Calculated properties

Q: What does LAK on r2SCAN geometries give for an O atom (bonded to 3 Ga; 2.58 Å from the defect) at interstitial H (charge -1; as H on metal; nearest metals Ga at 1.7 Å, Ga at 2.0 Å, Zn at 2.9 Å, Ga at 2.9 Å and Ga at 3.4 Å) in underdense amorphous InGaZnO₄ of density 5.53 g/cm³ (remark: such values missed their lab check; a learned potential made the glass; usually not the lowest form at this charge; includes a lasting rearrangement of the glass)?
A: The ¹⁷O quadrupolar coupling constant C_Q is 4.82 MHz.